LAK predicts that TaIr in Pmma (remark: not checked against measurements; the lattice has imaginary phonons at 295 K in one or more functionals) has a G/A (ballistic) across (001) of 0.700 ×10¹⁵ S/m², a G/A (ballistic) across (100) of 0.642 ×10¹⁵ S/m², a G/A (ballistic) across (010) of 0.974 ×10¹⁵ S/m², a G/A (ballistic) across (110) of 0.972 ×10¹⁵ S/m², a G/A (ballistic) across (101) of 0.704 ×10¹⁵ S/m² and a G/A (ballistic) across (011) of 0.967 ×10¹⁵ S/m².